DFT results

We ran r2SCAN+D3(BJ) on orthorhombic SiSe2 (+0.75% biaxial strain in the (001) plane) and found that its maximum first-shell bond length around silicon is 2.281 Å and its strain component in the direction normal to (001) is -0.037 %. We ran LDA on Si3C2Ge (P3m1) (at 2 GPa) and found that its density of electronic states g(E) within roughly 0.2 eV on either side of the Fermi level is 0.235 states/eV per atom. When body-centered tetragonal Sn (I4/mmm) is calculated with r²SCAN, the single-crystal elastic constant C44 is 19.56 GPa. When CaCoNiP2 (I-4m2) (+3.6% uniaxial strain along [001]) is calculated with optB86b-vdW, the total magnetic moment per atom is 0.18 μB/atom.